Calculated properties

Ca2Pt3CuGa4 (P-4m2), La substituting for Ca, 1 in 8 by r²SCAN+SOC → density of states within about 0.4 eV of the Fermi level 0.464 states/eV per atom
Pd3S (Cmcm, orthorhombic) by HSE03 → density of states within about 0.4 eV of the Fermi level 0.332 states/eV per atom
Hf2Ta3V2C7 (R3m, rhombohedral), P_C (site 3 of 7), 14.3% P substitution by r2SCAN → density of states within about 0.4 eV of the Fermi level 0.434 states/eV per atom
Mg2AlNb6C3 (Cm, monoclinic) by r2SCAN → density of states within about 0.4 eV of the Fermi level 0.423 states/eV per atom, shear modulus (Hill average) 94.29 GPa, Young's modulus (Hill average) 233.5 GPa, energy of mixing from MgNb2C and AlNb2C in the R3m structure 1.120 meV/atom, Poisson's ratio (Hill average) 0.238, longitudinal speed of sound in a polycrystal 6.764 km/s
Ti8C2N3 (C2/m, monoclinic) by HSE06 → density of states within about 0.4 eV of the Fermi level 0.391 states/eV per atom
Pt3TiTeSe7 (Cm, monoclinic) by TASK → density of states within about 0.4 eV of the Fermi level 0.123 states/eV per atom
Sc2IrAl (Fm-3m, cubic), Hf_Sc, 1 out of 16 by HSE06 → density of states within about 0.4 eV of the Fermi level 0.231 states/eV per atom
Sc3Mn2IrSn2Ge (Pm, monoclinic) by N12 → density of states within about 0.4 eV of the Fermi level 0.816 states/eV per atom, spin polarisation near the Fermi level -34.44 %, largest spin moment on one atom 2.546 μB, energy of mixing from Sc3Mn2IrGe3 and Sc3Mn2IrSn3 in the Amm2 structure 21.95 meV/atom
AgAl5 (P3m1, trigonal), Ge_Al (site 6 of 10), 1 out of 40 by PBEsol → density of states within about 0.4 eV of the Fermi level 0.380 states/eV per atom
Co2AlSi2 (P-3m1, trigonal), Au_Al, 1 out of 6 by SCAN+rVV10 → density of states within about 0.4 eV of the Fermi level 0.365 states/eV per atom
MgY2ScC (P4/mmm, tetragonal), Hf_Sc, 1 out of 6 by PBEsol → density of states within about 0.4 eV of the Fermi level 0.864 states/eV per atom
NiBiTe (P3m1) by HSE06 → density of states within about 0.4 eV of the Fermi level 0.331 states/eV per atom
Y8Ge5Te (I-4, tetragonal), Pb_Ge (site 1 of 2), 1 out of 10 by HSE06 → density of states within about 0.4 eV of the Fermi level 0.618 states/eV per atom
YCoAl5 (P4/mmm, tetragonal), Fe_Co, 25% Fe substitution by r2SCAN → density of states within about 0.4 eV of the Fermi level 0.302 states/eV per atom
NbW2C3 (P-6m2, hexagonal) by r2SCAN → density of states within about 0.4 eV of the Fermi level 0.366 states/eV per atom
CaIr2Sn2 (P4/nmm, tetragonal), neutral V_Ir (4-fold site), simulation box of 30 atoms by PBEsol → density of states within about 0.4 eV of the Fermi level 0.511 states/eV per atom
TiMo3Se8 (Pmm2), As substituting for Se (site 3 of 4), 1 in 16 by r²SCAN+rVV10 → density of states within about 0.4 eV of the Fermi level 0.467 states/eV per atom
Zr2Ir3Ni3 (Pmmm, orthorhombic), Fe_Ir (site 3 of 3), 8.33% Fe substitution by PBEsol → density of states within about 0.4 eV of the Fermi level 0.803 states/eV per atom, spin polarisation near the Fermi level -7.52 %, net spin moment of the cell 3.406 μB, largest spin moment on one atom 2.237 μB
Zr2Nb5C3 (R-3m, rhombohedral), neutral V_Nb (site 2 of 3), simulation box of 40 atoms by r²SCAN+D3(BJ)-ATM → density of states within about 0.4 eV of the Fermi level 0.679 states/eV per atom
Heusler Co2MnGa by PBEsol → density of states within about 0.4 eV of the Fermi level 0.703 states/eV per atom, spin polarisation near the Fermi level 59.55 %, largest spin moment on one atom 2.575 μB [expt.: ordered moment 3 μB (L21, for Mn)]
GeSi4C2 (Cm, monoclinic), neutral H_i, simulation box of 42 atoms by LDA → density of states within about 0.4 eV of the Fermi level 0.140 states/eV per atom
Ag5Cu2Al7 (P-6m2), Si substituting for Al (site 1 of 4), 14.3% Si by r2SCAN (remark: doubtful: the cells may differ in a second way, such as a distortion that only some of them made, so their differences needn't come from the stated change) → density of states within about 0.4 eV of the Fermi level 0.231 states/eV per atom
Pd3Pt3NiSn (Amm2, orthorhombic) by SOGGA (remark: doubtful: the average over energy may be far from the value at the Fermi level itself, and can even change the other way) → density of states within about 0.4 eV of the Fermi level 1.243 states/eV per atom
La5Ru2Ga (Fmmm, orthorhombic), Ca_La (site 1 of 3), 1 out of 20 by rev-vdW-DF2 → density of states within about 0.4 eV of the Fermi level 0.852 states/eV per atom